{"compound": "substitutional germanium (Ge_Zn) with additional hydrogen near the a-Al2O3/a-InGaZn4O7 heterointerface", "system": "2.3 angstroms inside the InGaZn4O7 (amorphous) from interface 1", "method": "HISS", "remark": "one site in one model; the glass itself may hold the carrier; includes a wider rearrangement of the stack; its depth differs with its charge; the same calculation in HSE06 missed its lab check", "transition level above valence band of amorphous InGaZn4O7 (+3/+1) [eV]": 2.73}